Computed values

formula	space group	functional	remark	energy difference ΔE with respect to the P-1 ordered configuration [meV/atom]
SrCaAg2O4	C2/c	sX-LDA	doubtful: it includes the strain energy of another functional's geometry	2.539
Sn2S3Se	P1	r2SCAN+rVV10	doubtful: it includes the strain energy of another functional's geometry	2.042